Computed values

With DFT-r2SCAN, we obtain for the (100) surface of MgNi2P in Pnma (no spin) a surface formation energy of 1.46 J/m^2. Calculations on a neutral oxygen vacancy defect in triclinic V₂SiO₅ in P1̄, #2 with DFT-r2SCAN yield a total magnetic moment change ΔM upon vacancy formation of 0.00 μ_B. Calculations on the (001) surface plane of orthorhombic Rb₃Ge₄ in Immm, #71 with DFT-r2SCAN yield a surface formation energy of 0.16 J/m^2. With r2SCAN+rVV10, we obtain for the (112) surface plane of orthorhombic CaMgTl in Pnma, #62 a surface formation energy of 0.85 J/m^2. Calculations on Bi3AuSe2 in Cmmm with r2SCAN+rVV10 yield an interlayer sliding barrier of 2.69 meV/Å². Calculations on NaInO2 in R-3m with HSE06+D3 yield a magnetic moment of 0.00 μB per atom. With r2SCAN+U, we obtain for a neutral oxygen vacancy defect in orthorhombic BaNpO₄ in Pbcm, #57 a total magnetic moment change ΔM upon vacancy formation of 0.00 μ_B. Calculations on Sr3Ge2O7 in P21/m with r2SCAN+rVV10 yield a density of 4.62 g/cm^3, an energy relative to the most stable decomposition products of 129 meV atom⁻¹ and a cohesive energy (E_coh) of 5.40 eV/atom. With r2SCAN+rVV10, we obtain for rhombohedral Y₆UO₁₂ in R3̄, #148 a mean atomic volume of 14.0 Å3/atom. Calculations on orthorhombic Co₃Al₂B₂ in Cmmm, #65 with DFT-r2SCAN yield a calculated energy band gap of 0.00 eV. With DFT-r2SCAN, we obtain for Mg2Ga2O5 in Pbcm a mean atomic volume of 10.3 Å3/atom. Calculations on the (110) surface plane of tetragonal LiMgAg₃ in P4/mmm, #123 with DFT-r2SCAN yield an E_vac − EF of 3.90 eV.